With Tersoff (force field), we obtain for wurtzite SiGe a relative energy vs. the Cm polymorph of 1.38 meV per atom.